Calculated properties

crystal; symmetry; system; expt.; theory; calculated energy band gap [eV]
B4 ZnO; -; +1.6% biaxial strain in the (10-10) plane, other dimensions held; unstrained ZnO (P63mc): band gap 3.4 eV (0 K); HSE06; 2.2
AgNO3; P21212; -; -; HSE06; 3.5
cubic Sr2Si; Fm-3m; +0.8% biaxial strain in the (001) plane; -; GAM; 0.3
Hf3PbO8 (hafnium lead oxide); Immm, #71; -; -; HSE12; 3.4
Pb3Hf2O7 (lead hafnium oxide); I4/mmm, #139; on the lattice of Ba3Hf2O7; -; revPBE0; 3.7
Hf2AlGe2 (hafnium aluminum germanide); C2/m, #12; -; -; SOGGA; 0.0
CaMgRh2C2 (calcium magnesium rhodium carbide); Fmmm, #69; on the lattice of CaMgRh2N2; -; HISS; 0.0
SnTiGe2Te2; P4mm, #99; +2.4% uniaxial strain along [001]; -; LDA; 0.0